DFT results

When aragonite-type lanthanum borate (temperature: 150) is calculated with Boltzmann equation in the hybrid HSE06, the average κL at 150 K (HSE06, BTE) is 6.65 W/(m·K), the κL along the lowest-κ direction at 150 K (HSE06, BTE) is 6.30 W/(m·K), the κL,max/κL,min at 150 K (HSE06, BTE) is 1.09, the average fractional linewidth Γ/ω at T = 150 K from the HSE06 phonon BTE is 1.37 % and the fractional contribution of the wave-like channel to κph at T = 150 K (BTE, HSE06 force constants) is 2.90 %.